Crystal	Symmetry	Case	Method	Remark	Surface energy per unit area [J/m2]
α-trilithium nitride	-	(10-10) facet, 12.5 Å film	r²SCAN+D3(BJ)	doubtful: it includes the strain energy of another functional's geometry	0.79
Co3Fe	Pm-3m	(111) facet, 4.0 Å film	PBEsol	-	2.55
Ir3Ni2	C2/m	(100) facet, 11.3 Å film	PBEsol	-	3.01
Ti2ZnSi	Pmmm	(110) facet, 9.0 Å film	PET-OMat-S (machine-learned potential)	-	1.56